Computed values

PBEsol run on non-polar orthorhombic (Pbcn) HfO2 with Al on 3.12% of the cation sites and V on 3.12% of the cation sites, stress-free, one quasi-random Hf30AlVO64 cell (remark: not checked against measurements) finished: shortest edge of the pseudocubic cell = 4.881 Å, middle edge of the pseudocubic cell = 5.164 Å, longest edge of the pseudocubic cell = 5.686 Å
rev-vdW-DF2//r2SCAN+rVV10 run on bare α-quartz SiO2(0001), closed by siloxane bridges, reaction Ta(NMe2)5 → Ta(NMe2)4* + NMe2* (dissociative adsorption), 1.44 nm² cell (remark: r2SCAN+rVV10 missed its lab check on barriers; may be largely strain) finished: activation barrier (from the adsorbed state) = 3.40 eV, transition-state energy (relative to the separated reactants) = 2.78 eV, overall barrier (largest rise from any state to a later one) = 3.40 eV
HSE06 on r2SCAN geometries run on non-crystalline InGaZnO₄ formed by cooling at 3 kelvin per picosecond, Zn atom (bonded to 4 O; 3.93 Å from the defect) at an O vacancy holding two H (charge 0; as two H on metals; the missing O was bonded to 2 In and 2 Zn; nearest metals In at 2.0 Å, Zn at 2.0 Å, Zn at 2.2 Å, In at 2.7 Å and Ga at 3.3 Å) (remark: such values missed their lab check; a learned potential made the glass) finished: quadrupole coupling C_Q of ⁶⁷Zn = 17.5 MHz
PBEsol on r2SCAN geometries run on tantalum hemicarbide (P3̄m1, trigonal), vacancy-mediated migration of vanadium, replacing tantalum, with a tantalum-site vacancy as its partner (remark: not checked against measurements) finished: solute-vacancy binding energy (positive if they attract) = 0.09 eV
PBEsol ΔSCF on r2SCAN geometries run on HfZrO4 (Pc), N on O's site next to Sr on Hf's site, polar orthorhombic phase, Hf and Zr in alternate (001) planes, charge +1, on the O site with 2 Hf at 2.04 to 2.13 Å and 1 Zr at 2.17 Å, atom: O with 1 N at 1.46 Å, 1 Hf at 2.10 Å, 1 Zr at 2.31 Å and 1 Sr at 2.49 Å, 1.5 Å from the defect (remark: such values missed their lab check) finished: core-level O 1s binding-energy shift (relative to the same site in the perfect crystal) = 2.34 eV, core-level O 1s binding-energy shift (relative to the mean over O's sites in the perfect crystal) = 2.12 eV
ωB97X-D3(BJ) run on saddle point for the gas-phase GaH(CH₃)₂ + H₂ → GaH₂(CH₃) + CH₄ protonolysis reaction, S = 0 pathway finished: Ga-C distance (breaking bond) = 2.19 Å, Ga-C Mayer bond order (breaking bond) = 0.60, H-H distance (breaking bond) = 1.07 Å, H-H Mayer bond order (breaking bond) = 0.39, Ga-H distance (forming bond) = 1.77 Å, Ga-H Mayer bond order (forming bond) = 0.47
LDA run on antiparallel bilayer of GaSe-type AlS sliding from AbbA BaaB to AbbA CbbC stacking, sites labeled bottom to top, uppercase for anions and lowercase for cations (remark: not checked against measurements; the LDA lacks long-range dispersion) finished: interlayer binding energy (in AbbA BaaB stacking) = 8.09 meV/Å²
r2SCAN run on indium zinc oxide (amorphous, 1 In per 1 Zn), Zn atom (bonded to 4 O; 3.14 Å from the defect) at interstitial H (charge -1; as H on metal; nearest metals Zn at 1.7 Å, Zn at 1.8 Å, Zn at 2.8 Å, Zn at 3.1 Å and In at 3.5 Å) (remark: not checked against measurements; a learned potential made the glass; usually not the lowest form at this charge; without the cell's charged background, about 0.2 eV higher per unit of positive charge; with the core hole its sign may differ) finished: initial-state Zn 1s binding-energy shift (relative to its element's mean in the defect-free film) = 0.12 eV, initial-state Zn 1s binding-energy shift (relative to the same atom without the defect) = -0.05 eV